Li2ZnCl4 (Fd-3m) was studied in r2SCAN, where its Bader charge on Cl equals -0.76 e.
Cl6 Li2 Zr1 (P-31m) was studied in r2SCAN, where its Bader charge on Cl equals -0.72 e.
Cl6 Li2 Tc1 (R-3) was studied in r2SCAN, where its Bader charge on Cl equals -0.59 e.